Computed values

crystal	system	functional	remark	result
Si0.5Ge0.5(100), with OH on each dimer's Si and H on its Ge, on alternate sides of the row	etch step (*Ge)(*GeH)(*Si)Si(OH) + H2O(g) → (*Ge)(*Si)Si(OH)2 + *GeH2 (H2O breaking the Si-Ge dimer bond), at the Si that starts bonded to O at 1.66, Si at 2.36, Ge at 2.40 and Ge at 2.46 Å, whose 2.46 Å bond breaks, 1.22 nm² cell	HSE06-D3(BJ)//r²SCAN+rVV10	r2SCAN+rVV10 missed its lab check on barriers; one random arrangement of the alloy	activation energy from the adsorbed state 1.40 eV; transition-state energy relative to the separated reactants 0.78 eV; backward barrier 1.68 eV
OH-terminated α-cristobalite SiO₂(101), 4.9 single SiOH/nm²	reaction O-H* + Hf(MeCp)2Me(OMe) → O-Hf(MeCp)2Me* + MeOH (first ligand exchange), 1.63 nm² supercell	r²SCAN+rVV10	this method missed its lab check on barriers	activation energy from the adsorbed state 0.37 eV; transition-state energy relative to the separated reactants -0.74 eV; Ea,rev (from adsorbed products) 0.68 eV; overall barrier height, largest energy difference between any state and a later, higher one, counting desorption 0.71 eV
H-covered Si(111) with one adatom bound to each topmost Si	etch step (*Si)3Si(OH) + HF(g) → (*Si)2SiF(OH) + *SiH (HF breaking the Si-Si back bond), cell area 1.15 nm²	HSE06-D3(BJ)//r²SCAN+rVV10 with a CCSD(T) cluster correction	r2SCAN+rVV10 missed its lab check on barriers	activation energy from the adsorbed state 2.22 eV; transition-state energy relative to the separated reactants 1.83 eV; backward barrier 2.30 eV
amorphous MoO3 with 4.1 OH per nm² (a model of molybdenum's native oxide)	reaction O-H* + HfCl4 → O-HfCl3* + HCl, 1.46 nm² cell	optB88-vdW//r²SCAN+rVV10	r2SCAN+rVV10 missed its lab check on barriers; one patch of a glass that a learned potential made	activation barrier from the adsorbed state 0.44 eV; transition-state energy relative to the separated reactants -0.66 eV
aminated (001) surface of monoclinic HfO₂ with bridging NH₂ and OH densities of 3.8 and 3.8 nm⁻², respectively	reaction O-H* + SiMe3(NMe2) → O-SiMe3* + HNMe2 (SiMe3(NMe2) = (dimethylamino)trimethylsilane), surface cell area 1.06 nm²	r²SCAN+rVV10	this method missed its lab check on barriers; a lower path may exist; the slab has a lower form	activation barrier from the adsorbed state 2.17 eV; transition-state energy relative to the separated reactants 1.45 eV
bare C54-phase TiSi₂(001)	reaction Mo(NMe2)4 → Mo(NMe2)3* + NMe2* (Mo(NMe2)4 = tetrakis(dimethylamido)molybdenum), surface cell area 1.57 nm²	r²SCAN+rVV10	this method missed its lab check on barriers; other bonds change too; the slab has a lower form	activation barrier from the adsorbed state 0.95 eV; transition-state energy relative to the separated reactants -3.59 eV
bare Mo(110)	reaction MoCl5 → MoCl4* + Cl* at a full inhibitor layer of methanesulfonic acid (bound by MeSO3H → CH3SO3* + ½ H2; 5.9 per nm²), less one molecule per cell,, 1.54 nm² cell	rev-vdW-DF2//r²SCAN+rVV10	not checked against measurements; a higher saddle may lie on the way; an unconfirmed saddle; the adsorbed precursor is ionized, so this holds only at about one per cell; the reference layer relaxed to a lower form	activation barrier from the adsorbed state 2.31 eV
clean germanium (111) surface with a 2×2 array of adatoms	reaction SiH4(g) → SiH3* + H* (dissociative adsorption; SiH3 goes to the Ge rest atom and H to the Ge adatom) at an adatom and the nearest rest atom (bare Ge and bare Ge), 1.66 nm² supercell	RPBE//r²SCAN+rVV10	r2SCAN+rVV10 missed its lab check on barriers	activation energy from the adsorbed state 1.00 eV; transition-state energy relative to the separated reactants 1.14 eV; reverse activation barrier Ea(rev) 1.37 eV; Ea,overall (largest energy increase from any state to a later one) 1.14 eV
otherwise H-terminated 4H-SiC(0001)	reaction H2(g) + Cl* → H* + HCl(g) (exchange with a surface group; the two bonds swap partners) at a surface Si atom, neighbouring Si site occupied by H, cell area 0.98 nm²	ωB97M-V//r²SCAN+rVV10	not checked against measurements	activation energy from the adsorbed state 2.82 eV; transition-state energy relative to the separated reactants 2.77 eV; Ea,rev (from adsorbed products) 1.89 eV
bare TiN(100) slab	reaction [C5H9O2]* + MoO2Cl2 → Cl* + [C5H9O2]MoO2Cl* at a full inhibitor layer of pivalic acid (bound by tBuCOOH → C5H9O2* + ½ H2; 3.9 per nm²), surface cell area 1.78 nm²	rev-vdW-DF2//r²SCAN+rVV10	not checked against measurements; from a constrained structure, not a true saddle; its electronic state is in doubt; the adsorbed precursor is ionized, so this holds only at about one per cell; the reference layer relaxed to a lower form	activation barrier from the adsorbed state 3.66 eV
β-Si3N4(0001) with 6.0 OH and 6.0 NH per nm²	reaction O-H* + Ru(acac)2(CO)2 → O-Ru(acac)(CO)2* + Hacac (Ru(acac)2(CO)2 = bis(acetylacetonato)dicarbonylruthenium), 1.50 nm² cell	ωB97M-V//r²SCAN+rVV10	r2SCAN+rVV10 missed its lab check on barriers; the saddle may be that of another motion; the slab has a lower form	activation barrier from the adsorbed state 1.13 eV; transition-state energy relative to the separated reactants 0.16 eV
hydroxylated (0001) surface of α-Al₂O₃ with a bridging OH density of 15.3 nm⁻²	reaction O-H* + Hf(OMe)4 → O-Hf(OMe)3* + MeOH (first ligand exchange), 1.37 nm² supercell	r²SCAN+rVV10	this method missed its lab check on barriers	activation energy from the adsorbed state 0.35 eV; transition-state energy relative to the separated reactants -1.70 eV; Ea,rev (from adsorbed products) 0.63 eV; overall barrier height, largest energy difference between any state and a later, higher one, counting desorption 0.80 eV
H-covered Ge(001)-(2×1) with one B atom as the other half of the first atom's dimer	reaction H* + H* → H2(g) (recombinative desorption) at neighbouring atoms of two dimers in one row (Ge-H and Ge-H), B with no H attached, in-plane cell area 2.56 nm2	RPBE//r²SCAN+rVV10	r2SCAN+rVV10 missed its lab check on barriers	energy barrier 1.36 eV; Ea,rev (from adsorbed products) 0.39 eV